First-principles data

1. GaAl3AsSb3 (space group P3m1): SCAN heat of formation -0.22 eV atom⁻¹
2. CaTaO2 (space group C2/m): r2SCAN+rVV10 (remark: doubtful: it includes the strain energy of another functional's geometry) heat of formation -2.29 eV atom⁻¹